compound  space group  case  functional  remark  magnetic moment [μB/atom]
CoMnS3  P21/m  (010) surface, 9.8 Å film  WC  doubtful  0.24
Co1 Cu2 Ni1(11-20)  P3m1, no. 156  7.4 Å slab  PBEsol  -  0.57
Co5 Cu1 Ni1(11-20)  R3m, no. 160  6.1 Å slab  PBEsol  -  1.33
Co1 Fe1 Ni1 Pt1(11-20)  R3m, no. 160  6.5 Å slab  PBEsol  -  1.43
Ba1 Ir1 O6 Sb1  P312, no. 149  -  HSE06  -  0.22
Zr2Mn3Ge4  Fmmm  -  r2SCAN  -  0.64
Fe1 Ni6(10-11)  R-3, no. 148  12.3 Å slab  HISS  -  1.22
Ni1 Pt3 Rh1  Cm, no. 8  -  PBEsol  -  0.20